Q: What does optB88-vdW//rev-vdW-DF2 give for the step MoCl₂* + H* → MoCl* + HCl* on the Si-terminated (112) facet of the tetragonal phase of MoSi₂ (remark: the same calculation in rev-vdW-DF2 missed its lab check)?
A: The barrier height from the separately adsorbed reactants is 1.74 eV.

Task: estimate the HSE06 result for As on Ga's site in zinc-blende GaAs in F-43m (net spin 1 μB at charge +1 and 0 μB at charge 0) (remark: this level is far from its measurements; such values missed their lab check).
Answer: E(q = +1, Req of q = 0) − E(q = +1, Req of q = +1) 0.12 eV, Huang–Rhys factor in charge state +1, starting from the geometry of charge state 0 6.0, effective vibrational energy ħΩ of the charge +1 state along the +1/0 configuration coordinate 18 meV, E(q = 0, Req of q = +1) − E(q = 0, Req of q = 0) 0.12 eV, Huang–Rhys factor in charge state 0, starting from the geometry of charge state +1 6.1 and effective vibrational energy ħΩ of the charge 0 state along the +1/0 configuration coordinate 19 meV

Task: estimate the RPBE//rev-vdW-DF2 result for H elimination from cyclo[C(CH₂CH₃)CH₂CH₂CH₂CH₂]* to give cyclo[C(CH₂CH₃)CH₂CH₂CH₂CH]* + H* on the Si-terminated (011) face of IrSi (b < a < c) (remark: not checked against measurements).
Answer: reaction energy for separately adsorbed reactants and products 0.38 eV

Task: estimate the LAK with a full core hole on r2SCAN geometries result for an O atom (neighbours In at 2.08 Å (which has 5 O), Ga at 2.11 Å (5 O), In at 2.18 Å (5 O), In at 2.25 Å (6 O)) in non-crystalline In–Ga–Zn oxide with [In]:[Ga]:[Zn] = 2:1:2 (quenched structure 3, no defects, broadening of 1 eV, energy axis shifted so the ZnO peak matches experiment) (remark: not checked against measurements; a learned potential made the glass).
Answer: O K-edge XANES peak height (absolute cross section, peak 1 of 2) 0.85 Mb and O K-edge absorption cross section at the 2nd of 2 peaks 0.89 Mb